DFT results

HSE06 predicts that N substituting for O neighboring N substituting for O in polar orthorhombic hafnium oxide (Pca21) (charge -1, spin 1/2, on the O site with 3 Hf at a mean 2.10 Å and the O site with 4 Hf at a mean 2.18 Å, about C1 symmetry, nucleus: Hf with 6 O at 2.04 to 2.27 Å and 1 N at 2.17 Å, 2.17 Å from the atom with the most spin) (remark: this charge is never the stable one; the electron may be partly the host's own) has a net spin within the atom's Voronoi cell of -0.006 electrons, a site-projected net spin of s character (PAW sphere) of -0.001 electrons and a d contribution to the site's PAW-sphere spin magnetisation of -0.007 electrons.